DFT results

CO2 (space group Pnma) by PET-MAD-S 1.6+D3(BJ) (machine-learned potential) → lowest optical phonon at the zone centre (negative if imaginary) 50.04 cm⁻¹
Ge2LaOs2 (space group I4/mmm) by r²SCAN → formation energy -0.47 eV/atom
SiSbTe3 (space group Cm) by r²SCAN+rVV10 → lattice constant a 7.009 Å, lattice constant b 4.043 Å, lattice constant c 10.59 Å, density 6.046 g/cm³, mean distance to the nearest neighbour 2.874 Å
GaHgSbSe (space group R3m) by SevenNet-l3i5 (machine-learned potential) → volume 30.3 Å³/atom